According to r2SCAN+D3(BJ)-ATM, a Re-on-Si substitution (Re_Si) in wurtzite silicon carbide (1 in 36) has a calculated largest eigenvalue gap in the neighborhood of the Fermi level of 1.011 eV and a calculated HOMO-LUMO gap of 0.000 eV. When undoped SiC (2H, P63mc) is measured, the band gap is 3.2 eV.
According to TASK, the (100) Si₇C surface (space group I4̄2m, No. 121) (12.9 Å film) has an ionization potential of 4.75 eV.
According to DFT (r2SCAN), the (010) surface of Ba3Ge4 (space group Immm) (12.4 Å film) has a surface energy per unit area of 0.81 J/m2.
At the r2SCAN+rVV10 level, Ag₃Sn (space group P6₃/mmc, No. 194) shows a formation energy per atom of 0.01 eV per atom. In the lab, Ag3Sn (Pmmn) shows a formation enthalpy of -16.8 kJ/mol (298 K).
According to DFT (PBEsol), the (010) RbTlAu₂I₄ surface (space group I222, No. 23) (8.5 Å film) has an ionization potential of 5.55 eV.
At the DFT (r2SCAN) level, a neutral C interstitial defect (Cᵢ) in Pt₉Zn₂Sn (space group P4/mmm, No. 123) (24-atom cell, from the pure elements) shows a defect formation energy of 2.45 eV.
According to PET-OMat-S (machine-learned potential), the (100) InGa₂P₃ surface (space group C2/m, No. 12) (6.0 Å film) has a surface energy per unit area of 0.62 J/m2.
At the DFT (PBEsol) level, a Mg-on-Ag substitution (Mg_Ag) in WPt₆Ag (space group P4/mmm, No. 123) (1 in 4) shows a N(E) within ~0.4 eV of EF of 0.650 states/eV per atom.
At the PET-OMat-S (machine-learned potential) level, Sr₅Zn₂ (space group C2/c, No. 15) shows a volume of 41.8 A^3/atom.
According to DFT (r2SCAN), the (001) surface of Sc4FeTe (space group C2/c) (10.1 Å film) has a workfunction of 3.27 eV.
According to HSEsol, a Ta-on-W substitution (Ta_W) in RbInW₂O₈ (space group P3̄m1, No. 164) (1 in 6) has a calculated largest eigenvalue gap in the neighborhood of the Fermi level of 4.765 eV, a calculated HOMO-LUMO gap of 1.480 eV, a cell spin magnetic moment of 1 Bohr magnetons and a largest on-site spin moment of 0.661 Bohr magnetons.
At the TASK level, RbSe (space group P31m) shows a calculated largest eigenvalue gap in the neighborhood of the Fermi level of 1.949 eV and a calculated HOMO-LUMO gap of 1.949 eV.
At the optB86b-vdW level, FePd₄Co₂Pt₂ (space group C2/m, No. 12) shows a magnetic moment of 0.96 Bohr magnetons per atom.
According to PBEsol+DMFT, Y₆MnSn₂ (space group P6̄2m, No. 189) has a largest persistent d-electron local moment in the paramagnet of 2.330 Bohr magnetons, a largest equal-time local magnetic moment of any d shell of 3.032 Bohr magnetons and a quasiparticle mass enhancement 1/Z of 1.767.
At the PET-OMat-S (machine-learned potential) level, InGa5Al4P6Sb4 (space group Cm) shows an incompressibility of 59 GPa.
According to hybrid DFT (HSE06), the (101̄0) Pd₆Sn₂Si surface (space group P6̄2m, No. 189) (18.0 Å film) (remark: doubtful: it includes the strain energy of another functional's geometry) has a surface energy per unit area of 1.33 J/m2.